Simulation summary

At the DFT-PBE level, zinc blende CdSe (F$\bar{4}$3m) shows a highest zone-centre vibration of the computed cell of 168.7 cm⁻¹.

According to DFT-PBEsol, tetragonal Ba$_{3}$SrZr$_{2}$Sn$_{2}$O$_{12}$ (I4mm) has a highest zone-centre vibration of the computed cell of 813.5 cm⁻¹.

According to SevenNet-0 (machine-learned potential), trigonal Cs$_{3}$SnPb$_{2}$I$_{9}$ (P$\bar{3}$m1) has a highest zone-centre vibration of the computed cell of 113.2 cm⁻¹.

According to DFT-PBEsol, Na2LiRh3O6 (C2/m) has a highest zone-centre vibration of the computed cell of 557.2 cm⁻¹ and an energy of mixing from NaRhO2 and LiRhO2 in the R-3m structure of 14.31 meV/atom.

According to MACE-MPA-0 (machine-learned potential), tetragonal Zn$_{2}$SO (P$\bar{4}$m2) has a highest zone-centre vibration of the computed cell of 389.0 cm⁻¹ and an energy of mixing from ZnO and ZnS in the F-43m structure of 90.03 meV/atom.

According to DFT-PBE, cubic SiC$_{7}$ (P$\bar{4}$3m) has a highest zone-centre vibration of the computed cell of 1215 cm⁻¹ and an energy of mixing from Si and C in the Fd-3m structure of 415.8 meV/atom.

At the DFT-PBEsol level, cubic BaSrGaVO$_{6}$ (F$\bar{4}$3m) shows a highest zone-centre vibration of the computed cell of 753.7 cm⁻¹ and a hole mass (harmonic mean over directions) of 1.153 m_e.

According to vdW-DF-cx, rock salt ZnO has a highest zone-centre vibration of the computed cell of 458.2 cm⁻¹.

According to BLYP, tetragonal Si$_{2}$SnGe (P$\bar{4}$m2) has a highest zone-centre vibration of the computed cell of 358.0 cm⁻¹ and an energy of mixing from SiGe and SiSn in the F-43m structure of 35.55 meV/atom.

At the LAK level, zinc blende SnC (F$\bar{4}$3m) shows a highest zone-centre vibration of the computed cell of 637.2 cm⁻¹.

According to DFT-PBEsol, tetragonal InBN$_{2}$ (P$\bar{4}$m2) has a highest zone-centre vibration of the computed cell of 881.1 cm⁻¹.

At the MACE-MPA-0 (machine-learned potential) level, a two-dimensional structure of BiGaS$_{3}$ shows a highest zone-centre vibration of the computed cell of 320.2 cm⁻¹.

According to MACE-MPA-0 (machine-learned potential), CdCuSeSO8 (Cm) has a highest zone-centre vibration of the computed cell of 1054 cm⁻¹.

At the MACE-MPA-0 (machine-learned potential) level, rock salt MgSe (Fm$\bar{3}$m) shows a highest zone-centre vibration of the computed cell of 205.1 cm⁻¹.

At the DFT-PBEsol level, a two-dimensional structure of Ga$_{6}$Te$_{3}$SeS$_{2}$ shows a highest zone-centre vibration of the computed cell of 311.8 cm⁻¹.

At the DFT-PBEsol level, tetragonal SbVO$_{4}$ (P4/nbm) shows a highest zone-centre vibration of the computed cell of 742.4 cm⁻¹.

According to DFT (LDA), rhombohedral Na$_{2}$TaNbO$_{6}$ (R3) has a highest zone-centre vibration of the computed cell of 938.3 cm⁻¹ and an energy of mixing from NaNbO3 and NaTaO3 in the R3c structure of 1.460 meV/atom.

At the PET-OMat-S+D3(BJ) (machine-learned potential) level, monoclinic Zr$_{3}$Si$_{2}$GeN$_{8}$ (C2) shows a highest zone-centre vibration of the computed cell of 909.0 cm⁻¹.

At the MACE-MPA-0 (machine-learned potential) level, CsRbH4P2O8 (Pm) shows a highest zone-centre vibration of the computed cell of 2750 cm⁻¹.

According to DFT-PBEsol, orthorhombic In$_{2}$AlGaAs$_{3}$Sb (Pmm2) has a highest zone-centre vibration of the computed cell of 330.8 cm⁻¹ and an energy of mixing from In2Ga2As3Sb and In2Al2As3Sb in the Pmm2 structure of -7.653 meV/atom.

According to MACE-MPA-0 (machine-learned potential), tetragonal BaSrBi$_{3}$Sb$_{3}$ (P$\bar{4}$m2) has a highest zone-centre vibration of the computed cell of 113.4 cm⁻¹.

At the DFT-PBEsol level, rhombohedral KLiBi$_{2}$O$_{6}$ (R32) shows a highest zone-centre vibration of the computed cell of 642.0 cm⁻¹.

According to PBE+D3(BJ), tetragonal In$_{4}$SbAsP$_{2}$ (P$\bar{4}$2m) has a highest zone-centre vibration of the computed cell of 293.9 cm⁻¹ and an energy of mixing from In4Sb3As and In4AsP3 in the P-43m structure of 27.32 meV/atom.

At the DFT-PBEsol level, Ga2PAs (Cm) shows a highest zone-centre vibration of the computed cell of 359.2 cm⁻¹.